Computed values

InGaZnO4 (amorphous), Zn atom (bonded to 4 O; 3.09 Å from the defect) at interstitial H (charge +1; as a hydroxyl; nearest metals Ga at 2.5 Å, Zn at 2.6 Å, Zn at 2.7 Å, In at 2.7 Å and Zn at 3.1 Å) by HSE06 on r²SCAN geometries (remark: such values missed their lab check; a learned potential made the glass) => nuclear quadrupole coupling constant C_Q of ⁶⁷Zn 17.4 MHz
a-SiO2 with a surface OH coverage of 4.1 per nm², reaction O-H* + Mo(PhEt)2 → O-Mo(PhEt)(PhEt·H)* (Mo(PhEt)2 = bis(ethylbenzene)molybdenum) at a full inhibitor layer of (dimethylamino)trimethylsilane (bound by SiMe3(NMe2) + H* → SiC3H9* + C2H7N; 2.8 per nm²), less one molecule per cell,, lateral cell area 1.45 nm², under 10 Pa of gas by transition-state theory on ωB97M-V//r²SCAN+rVV10 (remark: not checked against measurements; a spectator ligand has slipped on or left its metal; from a constrained structure, not a true saddle; one patch of a glass that a learned potential made; the slab has a lower form; with estimated vibrations) => base-10 logarithm of the per-site net rate in s⁻¹ at 150 °C, assuming no competing reactions -22.5, base-10 logarithm of the per-site net rate in s⁻¹ at 250 °C, assuming no competing reactions -18.6, base-10 logarithm of the per-site net rate in s⁻¹ at 350 °C, assuming no competing reactions -15.9